Relaxed structures from a DFT study of P substituting for Sc at the coincidence interface of Al3Sc(111) with Si-terminated 3C-SiC(111)

They can include metastable forms and reference structures, such as a clean host or a free molecule. Learned potentials proposed many of the starting structures, and made any amorphous part.

A slab (Al72C52PSc23Si52, net moment 9.8 μB), relaxed in r2SCAN with the first 42 atoms held:
200
Lattice="11.5584 0 0 -5.7792 10.0099 0 0 0 35.03" pbc="T T F"
Si 0.038 0.011 13.966
Si 3.166 0.738 13.956
Si 6.247 1.494 13.966
Si 9.35 2.297 14.007
Si 0.934 3.042 13.97
Si 4.047 3.822 13.999
Si 7.133 4.646 13.97
Si -1.353 5.386 13.966
Si 1.764 6.127 13.999
Si 4.901 6.952 13.999
Si -3.546 7.731 13.956
Si -0.467 8.432 13.956
Si 2.645 9.213 13.97
C 1.39 1.29 14.541
C 4.519 2.018 14.539
C -3.136 5.917 14.541
C -0.034 6.62 14.539
C 6.227 8.263 14.539
C -2.209 8.97 14.476
C 0.899 9.693 14.541
C 9.83 0.523 14.655
C 7.574 2.768 14.655
C -0.912 3.6 14.655
C 2.263 4.312 14.652
C 5.369 5.163 14.652
C 3.079 7.427 14.652
Al 4.756 1.57 16.538
Al -0.542 6.639 16.538
Al 6.497 8.692 16.538
Al 1.865 1.313 16.568
Al 10.68 1.352 16.554
Al 7.867 1.618 16.554
Al -2.055 3.921 16.554
Sc 6.381 3.928 16.563
Sc 0.688 4.052 16.563
Al -3.393 6.317 16.568
Sc 3.642 8.921 16.563
Al 0.681 9.271 16.568
Al 3.391 4.073 16.657
Al 5.011 6.259 16.657
Al 2.309 6.569 16.657
Sc -2.209 8.97 16.673
P -0.431 1.787 4.791
Si -0.025 0.157 6.49
Si 3.119 0.764 6.528
Si 6.253 1.516 6.47
Si 9.515 2.25 6.492
Si 0.778 2.953 6.491
Si 4.008 3.827 6.459
Si 7.137 4.606 6.46
Si -1.322 5.372 6.53
Si 1.778 6.141 6.469
Si 4.898 6.927 6.459
Si -3.542 7.704 6.467
Si -0.428 8.458 6.495
Si 2.693 9.23 6.532
C 7.639 2.791 6.981
C 2.186 4.304 6.982
C 5.347 5.119 7.047
C 6.22 8.268 6.978
C 4.472 2.043 7.066
C -3.109 5.9 7.066
C 0.013 6.663 7.078
C 3.124 7.418 7.07
C -2.207 8.974 7.071
C 0.909 9.737 7.079
C 9.776 0.479 7.184
C 1.379 1.269 7.182
C -0.885 3.614 7.183
Si 7.598 2.801 8.937
Si 2.218 4.335 8.939
Si 5.346 5.118 8.95
Si 6.231 8.227 8.935
Si 9.787 0.489 9.037
Si 1.365 1.272 9.037
Si 4.467 2.042 8.969
Si -0.882 3.602 9.037
Si -3.108 5.894 8.969
Si 0.015 6.663 8.981
Si 3.129 7.422 8.973
Si -2.209 8.97 8.974
Si 0.907 9.74 8.982
C 6.667 6.415 9.55
C 4.908 0.244 9.568
C 8.016 1.016 9.593
C -0.431 1.793 9.617
C 2.691 2.569 9.591
C 5.809 3.32 9.551
C 8.889 4.095 9.59
C 0.464 4.873 9.595
C 3.562 5.619 9.557
C -1.768 7.171 9.568
C 1.357 7.941 9.581
C 4.465 8.703 9.592
C -3.987 9.479 9.582
Si 4.909 0.236 11.464
Si 8.018 1.019 11.483
Si -0.434 1.792 11.496
Si 2.694 2.564 11.483
Si 5.803 3.312 11.463
Si 8.891 4.09 11.481
Si 0.455 4.874 11.486
Si 3.568 5.626 11.473
Si 6.671 6.414 11.463
Si -1.775 7.172 11.464
Si 1.349 7.938 11.479
Si 4.474 8.712 11.484
Si -3.984 9.484 11.471
C 0.017 0.006 12.075
C 3.134 0.767 12.052
C 6.253 1.517 12.07
C 9.346 2.3 12.108
C 0.898 3.086 12.089
C 4.03 3.842 12.092
C 7.113 4.597 12.077
C -1.34 5.368 12.068
C 1.798 6.14 12.098
C 4.894 6.915 12.092
C -3.557 7.685 12.054
C -0.426 8.444 12.052
C 2.701 9.228 12.082
Al 0.627 2.307 18.894
Sc 3.476 2.299 18.897
Al 6.431 2.31 18.889
Sc 9.351 2.298 18.923
Al 7.925 4.747 18.894
Al -0.738 4.821 18.887
Sc 6.508 7.219 18.896
Sc 0.73 7.385 18.896
Al 2.163 9.848 18.893
Al 5.023 9.772 18.888
Al 2.081 4.808 18.965
Al 5.034 4.756 18.964
Al -2.153 7.301 18.951
Al 3.601 7.339 18.964
Al -3.681 9.759 18.951
Al -0.787 9.852 18.951
Sc -2.194 5.626 21.25
Sc 0.67 0.623 21.25
Al 3.559 0.626 21.294
Sc 6.464 0.644 21.251
Al 9.355 0.621 21.281
Al -0.756 3.138 21.281
Al 2.106 3.135 21.282
Al 5.007 3.128 21.289
Al 7.9 3.133 21.281
Al 0.686 5.647 21.291
Sc 3.573 5.634 21.28
Al 6.47 5.613 21.281
Al -3.64 8.126 21.294
Al 5.028 8.128 21.292
Al -0.756 8.151 21.295
Al 2.143 8.153 21.282
Al -0.767 1.463 23.632
Al 2.12 1.46 23.645
Al 5.022 1.465 23.644
Al 7.91 1.469 23.631
Al -2.201 3.961 23.631
Al 3.573 3.962 23.649
Al -3.643 6.463 23.646
Al -0.76 6.465 23.643
Al 5.024 6.469 23.649
Al -5.097 8.973 23.644
Al 0.687 8.98 23.644
Sc 0.689 3.966 23.658
Sc 6.463 3.969 23.657
Al 2.127 6.473 23.65
Sc -2.205 8.971 23.679
Sc 3.573 8.968 23.659
Al 0.682 2.327 26.044
Sc 3.575 2.283 25.956
Al 6.467 2.327 26.042
Sc 9.354 2.298 25.983
Al -0.737 4.783 26.041
Al 7.886 4.784 26.043
Sc 0.672 7.31 25.957
Sc 6.478 7.311 25.957
Al 2.156 9.793 26.044
Al 4.993 9.795 26.042
Al 2.16 4.816 26.134
Al 4.992 4.817 26.133
Al -2.204 7.33 26.064
Al 3.573 7.271 26.135
Al -3.627 9.792 26.064
Al -0.784 9.792 26.065
Sc 0.676 0.634 28.346
Sc 6.471 0.636 28.347
Sc -2.204 5.625 28.346
Al 2.069 3.14 28.375
Al 5.081 3.142 28.372
Al 0.664 5.573 28.373
Al 6.49 5.58 28.373
Al 2.167 8.188 28.373
Al 4.98 8.187 28.373
Al 9.354 0.603 28.529
Al -0.736 3.144 28.528
Al 7.886 3.148 28.527
Al 3.573 0.643 28.554
Al -3.659 8.13 28.552
Al -0.749 8.133 28.555

A slab (Al72C52PSc23Si52, net moment 12.8 μB), relaxed in r2SCAN with the first 42 atoms held:
200
Lattice="11.5584 0 0 -5.7792 10.0099 0 0 0 35.03" pbc="T T F"
Si 0.038 0.011 13.966
Si 3.166 0.738 13.956
Si 6.247 1.494 13.966
Si 9.35 2.297 14.007
Si 0.934 3.042 13.97
Si 4.047 3.822 13.999
Si 7.133 4.646 13.97
Si -1.353 5.386 13.966
Si 1.764 6.127 13.999
Si 4.901 6.952 13.999
Si -3.546 7.731 13.956
Si -0.467 8.432 13.956
Si 2.645 9.213 13.97
C 1.39 1.29 14.541
C 4.519 2.018 14.539
C -3.136 5.917 14.541
C -0.034 6.62 14.539
C 6.227 8.263 14.539
C -2.209 8.97 14.476
C 0.899 9.693 14.541
C 9.83 0.523 14.655
C 7.574 2.768 14.655
C -0.912 3.6 14.655
C 2.263 4.312 14.652
C 5.369 5.163 14.652
C 3.079 7.427 14.652
Al 4.756 1.57 16.538
Al -0.542 6.639 16.538
Al 6.497 8.692 16.538
Al 1.865 1.313 16.568
Al 10.68 1.352 16.554
Al 7.867 1.618 16.554
Al -2.055 3.921 16.554
Sc 6.381 3.928 16.563
Sc 0.688 4.052 16.563
Al -3.393 6.317 16.568
Sc 3.642 8.921 16.563
Al 0.681 9.271 16.568
Al 3.391 4.073 16.657
Al 5.011 6.259 16.657
Al 2.309 6.569 16.657
Sc -2.209 8.97 16.673
Si 3.125 0.759 6.492
Si 6.238 1.525 6.495
Si 9.35 2.297 6.496
Si 0.902 3.071 6.495
Si 4.013 3.837 6.495
Si 7.124 4.604 6.495
Si -1.321 5.378 6.495
Si 1.794 6.149 6.495
Si 4.905 6.915 6.495
Si -3.543 7.685 6.492
Si -0.428 8.457 6.492
Si 2.685 9.226 6.495
Si -5.763 9.998 6.495
C 9.797 0.501 7.078
C 1.347 1.275 7.077
C 4.458 2.041 7.076
C 7.57 2.808 7.078
C -0.877 3.583 7.078
C 2.236 4.353 7.08
C 5.347 5.118 7.08
C -3.101 5.888 7.077
C 0.015 6.661 7.076
C 3.129 7.43 7.08
C 6.238 8.199 7.076
C -2.208 8.97 7.069
C 0.907 9.739 7.077
Si 9.799 0.501 8.98
Si 1.348 1.276 8.979
Si 4.459 2.039 8.978
Si 7.57 2.806 8.98
Si -0.878 3.584 8.98
Si 2.236 4.355 8.983
Si 5.346 5.117 8.983
Si -3.102 5.888 8.979
Si 0.014 6.662 8.978
Si 3.131 7.429 8.983
Si 6.24 8.2 8.978
Si -2.209 8.97 8.972
Si 0.908 9.738 8.979
C 4.908 0.242 9.57
C 8.024 1.011 9.582
C -0.432 1.792 9.582
C 2.68 2.562 9.583
C 5.791 3.319 9.584
C 8.899 4.088 9.582
C 0.456 4.868 9.584
C 3.571 5.634 9.59
C 6.676 6.398 9.583
C -1.768 7.171 9.57
C 1.356 7.94 9.583
C 4.465 8.714 9.584
C -3.987 9.488 9.57
Si 4.91 0.235 11.464
Si 8.025 1.013 11.477
Si -0.434 1.792 11.477
Si 2.688 2.557 11.48
Si 5.794 3.31 11.48
Si 8.9 4.087 11.477
Si 0.447 4.87 11.48
Si 3.571 5.634 11.489
Si 6.677 6.407 11.48
Si -1.775 7.173 11.464
Si 1.348 7.937 11.48
Si 4.471 8.721 11.48
Si -3.982 9.493 11.464
C 0.017 0.01 12.069
C 3.135 0.768 12.053
C 6.256 1.513 12.069
C 9.35 2.297 12.101
C 0.894 3.083 12.083
C 4.023 3.842 12.098
C 7.117 4.591 12.083
C -1.341 5.368 12.069
C 1.793 6.138 12.098
C 4.896 6.921 12.098
C -3.556 7.689 12.053
C -0.426 8.444 12.054
C 2.701 9.227 12.083
Al 0.629 2.307 18.895
Sc 3.476 2.302 18.901
Al 6.431 2.311 18.889
Sc 9.352 2.299 18.923
Al 7.924 4.746 18.895
Al -0.736 4.82 18.888
Sc 6.508 7.218 18.894
Sc 0.729 7.384 18.893
Al 2.162 9.85 18.889
Al 5.022 9.771 18.886
Al 2.081 4.807 18.967
Al 5.034 4.755 18.965
Al -2.154 7.3 18.95
Al 3.601 7.338 18.962
Al -3.68 9.761 18.951
Al -0.788 9.855 18.951
Sc 0.672 0.625 21.252
Al 3.557 0.631 21.302
Sc 6.462 0.65 21.252
Al 9.355 0.628 21.271
Al -0.754 3.136 21.283
Al 2.111 3.132 21.296
Al 5.004 3.127 21.299
Al 7.901 3.135 21.28
Sc -2.193 5.625 21.25
Al 0.688 5.642 21.29
Sc 3.575 5.628 21.288
Al 6.468 5.612 21.282
Al -3.638 8.126 21.291
Al 5.031 8.124 21.283
Al -0.757 8.151 21.29
Al 2.141 8.153 21.268
Al -0.768 1.459 23.637
Al 7.907 1.473 23.633
Al -2.199 3.956 23.633
Al -3.646 6.458 23.639
Al -0.757 6.452 23.633
Al 2.124 6.488 23.627
Al 5.018 6.474 23.642
Al -5.098 8.968 23.631
Al 0.68 8.987 23.628
Sc 3.568 8.981 23.62
Al 2.129 1.456 23.671
Al 5.002 1.477 23.673
Sc 0.698 3.949 23.675
Al 3.579 3.961 23.693
Sc 6.464 3.97 23.659
Sc -2.205 8.958 23.673
Sc 0.657 7.32 25.927
Sc 6.474 7.3 25.948
Al 6.446 2.334 26.048
Sc 9.333 2.29 25.991
Al -0.716 4.758 26.037
Al 7.917 4.783 26.028
Al 2.153 4.887 26.037
Al 3.552 7.31 26.049
Al -3.628 9.773 26.049
Al 2.135 9.798 26.016
Al 4.97 9.769 26.007
Al 0.654 2.274 26.073
Sc 3.548 2.301 26.057
Al -2.197 7.311 26.063
Al -0.799 9.799 26.052
Al 5.027 4.85 26.163
Sc 0.625 0.48 28.325
Sc 6.442 0.62 28.331
P 3.226 4.597 28.273
Sc -2.118 5.577 28.344
Al 4.919 8.071 28.32
Al 2.143 8.154 28.332
Al 0.746 5.614 28.351
Al 6.618 5.591 28.36
Al 9.322 0.527 28.51
Al -0.754 3.051 28.527
Al 5.158 3.096 28.476
Al 7.922 3.131 28.544
Al -3.622 8.043 28.533
Al -0.743 8.122 28.533
Al 3.548 0.499 28.551
Al 1.939 2.741 28.674
